Computed values

When $\mathrm{Hf_{Si}}$–$\mathrm{Cu_{i}}$ in alpha-quartz silicon dioxide (charge 0, spin 1/2, about C1 symmetry, nucleus: O with 1 Si at 1.59 Å and 1 Hf at 1.93 Å, 4.04 Å from the atom with the most spin) is calculated with DD-PBE0 on HSE06 geometries (remark: this charge is never the stable one), the isotropic ¹⁷O HFCC is -16.8 MHz, the electron–nuclear dipolar coupling constant T for ¹⁷O (A∥ = A$_{iso}$ + 2T) is -0.93 MHz, the nuclear quadrupole coupling constant of ¹⁷O is -2.89 MHz and the N↑ − N↓ in the atom's Voronoi cell is 0.008 electrons.